DFT results

[HSE06+SOC] InGaN (In fraction 0.3125)/InGaN (In fraction 0.1875) heterojunction on a (0001) ZnO substrate: conduction band offset E_c(In₀.₁₈₇₅Ga₀.₈₁₂₅N) − E_c(In₀.₃₁₂₅Ga₀.₆₈₇₅N) = 0.282 eV, calculated bandgap of In₀.₃₁₂₅Ga₀.₆₈₇₅N = 1.98 eV, calculated bandgap of In₀.₁₈₇₅Ga₀.₈₁₂₅N = 2.40 eV
[r²SCAN+rVV10 with HSE06 band edges] Fd-3m Bi2Ru2O7(111) on P-3m1 HfS2(0001) (remark: this method failed a lab check: a barrier's change between two metals on one substrate): n-type barrier height = 0.242 eV, p-type barrier height = 1.60 eV
[r²SCAN+rVV10 with HSE06 band edges] AuIn₂ (111) contact to monolayer WS₂ (remark: this method failed a lab check: a barrier's change between two contacts, against spectra): n-type barrier height = 0.548 eV, p-type barrier height = 1.52 eV
[r²SCAN+rVV10] NbSb₂ (201̄)/SrMg₂N₂ (101̄1) stack, lattice match 2: shortest interatomic distance across the interface = 2.25 Å, interfacial dipole = 2.25 eV